Calculated properties

r²SCAN+rVV10 gives P-3m1 ZrTe2 (0001)/Ia-3 Lu2O3 (110) (remark: this method failed a lab check: work of separation) an interface separation energy of 0.467 J/m^2.
r²SCAN+rVV10 predicts that Fm-3m Pt (100)/P21/c Pd7Se2 (001) has an interface separation energy of 3.06 J/m^2, a shortest distance across the interface of 2.46 Å and a Φ(film) − Φ(substrate) of 0.875 eV.